Computed values

compound  space group  system  method  remark  E_surf [J m-2]
Sn3As4  P-43m, no. 215  (411) surface  DFT (r2SCAN)  may be polar  0.59
TiMo2  P-3m1  (12-31) surface  DFT (r2SCAN)  -  2.81
Fe5Co3  Im-3m, no. 229  (211) surface  DFT (r2SCAN)  -  2.91
chalcopyrite TlAgTe2  -  (105) surface  r2SCAN+rVV10  perhaps lowered by a distortion  0.39
TlBi2SbTe2I6  C2  (021) surface  r2SCAN+rVV10  -  0.26
VO2F  Cc, no. 9  (110) surface  DFT (r2SCAN)  may be polar  0.32
NiB12  R-3m, no. 166  (02-21) surface, no spin  DFT (r2SCAN)  -  1.46
ScSbO4  I-4m2, no. 119  (100) surface  DFT (r2SCAN)  -  1.19
CuAu-I-type Ga2SbAs  -  (100) surface  r2SCAN+rVV10  -  0.72
CrMnCo4GaSn  P4/mmm, no. 123  (112) surface  DFT (r2SCAN)  -  2.01
ScIn17N18  R3m, no. 160  (02-21) surface  r2SCAN+rVV10  may be polar  1.89
SnGeSi2  I-42d  (110) surface  DFT (r2SCAN)  -  1.21
Ti3SnO7  P21/m, no. 11  (101) surface  DFT (r2SCAN)  -  0.74
BeZnSnGeAs4  I-4, no. 82  (103) surface  DFT (r2SCAN)  may be polar  0.90
CaMnAlF7  P2/m, no. 10  (001) surface  r2SCAN+U  -  0.55
LiGeNbO5  Pnma  (102) surface, another cut  r2SCAN+rVV10  -  1.17
RbFeF6  R-3, no. 148  (41-50) surface  r2SCAN+U  -  0.13
Bi4InS7  Cm, no. 8  (101) surface  r2SCAN+rVV10  -  0.29
Ra2TiSnO6  Fm-3m, no. 225  (111) surface  DFT (r2SCAN)  may be polar  1.87
Ca11Fe2N10  Cm  (11-2) surface  DFT (r2SCAN)  may be polar  0.86
ScAs  P63/mmc  (10-11) surface  DFT (r2SCAN)  -  1.25
MgAgGa  Pnma, no. 62  (100) surface  DFT (r2SCAN)  -  0.76
Ca2ThGeMo2O12  I41/a, no. 88  (001) surface  DFT (r2SCAN)  -  0.46
orthorhombic AgSCN  Pnnm  (100) surface  DFT (r2SCAN)  -  0.11
Ti5Ta7C8  R3m, no. 160  (0001) surface  DFT (r2SCAN)  -  3.02
NaSbTe2  R-3m  (10-17) surface  r2SCAN+rVV10  -  0.38
ScGaNb2O8  Cm  (40-1) surface  DFT (r2SCAN)  -  0.86
Be5CO5  Cm  (010) surface  DFT (r2SCAN)  -  1.74
Ag3PS4  I-42m  (001) surface  DFT (r2SCAN)  may be polar  0.82
HfTa8MoGa2  Cccm, no. 66  (001) surface  DFT (r2SCAN)  -  2.43
CsDyS2  R-3m  (10-14) surface  r2SCAN+rVV10  -  0.48
YRu3B2  P6/mmm, no. 191  (21-31) surface  r2SCAN+rVV10  -  2.68